DFT results

Formula	Space group	System	Method	Energy relative to the unstrained cell [meV/atom]	Mean in-plane stress, positive in tension [GPa]
KS2Y	R-3m	+1.5% equibiaxial strain in (0001)	PET-OMat-S (machine-learned potential)	3.624	1.454